* Ta5TiCN5 (P3m1): DFT-PBEsol E_form -1.21 eV per atom